## the gas-phase dissociation ZrMe(OMe)⁻ → ZrMe⁻ + OCH3
ωB97M-V//ωB97X-D3(BJ) results
remark: not checked against measurements
energy of dissociation at 0 K: 4.95 eV

## gas-phase dissociation Hf(NMe2)3(OMe)⁺ → Hf(NMe2)3 + OCH3⁺ (rearranged)
ωB97M-V//ωB97X-D3(BJ) results
remark: not checked against measurements
energy of dissociation at 0 K: 5.45 eV

## gas-phase dissociation SnCl2(NMe2)2⁺ → SnCl(NMe2)2 + Cl⁺
ωB97M-V//ωB97X-D3(BJ) results
remark: not checked against measurements
energy of dissociation at 0 K: 8.88 eV

## gas-phase dissociation GeMe2Et⁺ → GeMeEt⁺ + CH3
ωB97M-V//ωB97X-D3(BJ) results
remark: not checked against measurements
energy of dissociation at 0 K: 3.55 eV

## dissociation of gaseous GaBr3(CO)⁺ into GaBr2(CO) and Br⁺
ωB97M-V//ωB97X-D3(BJ) results
remark: not checked against measurements
energy of dissociation at 0 K: 5.24 eV

## bond cleavage in gaseous SiF2(SH)⁻ yielding SiF(SH)⁻ and a neutral F atom
ωB97M-V//ωB97X-D3(BJ) results
remark: not checked against measurements
energy of dissociation at 0 K: 6.41 eV

## the gas-phase dissociation SiClBr⁺ → SiBr⁺ + Cl
ωB97M-V//ωB97X-D3(BJ) results
remark: not checked against measurements
energy of dissociation at 0 K: 2.15 eV

## loss of neutral NH3 from gas-phase Ni(NH3)⁺ to give Ni⁺
ωB97M-V//ωB97X-D3(BJ) results
remark: not checked against measurements
energy of dissociation at 0 K: 2.57 eV